CrVO₄-III (temperature: 300) was studied in HSE06 hybrid DFT, where its four-phonon scattering fraction for heat-carrying phonons at room temperature (BTE, HSE06) equals 3.2 % and its phonon mean free path at 50% cumulative lattice thermal conductivity at room temperature (BTE, HSE06) equals 74.8 nm.
Within r2SCAN+rVV10, orthorhombic Sc₇In₃ (space group Immm) is found to have a K0 of 71 GPa.
Within r2SCAN+rVV10, a monoclinic CdZn₂O₃(33-1) slab (space group Cc) is found to have a surface energy γ of 1.2 J/m².
Within r2SCAN with the coupling to phonons, tetragonal Sc₂RhAl (space group P4/mmm) is found to have a Sommerfeld coefficient γ (r2SCAN, SOC-corrected where applicable) of 9.10 mJ/(mol K²).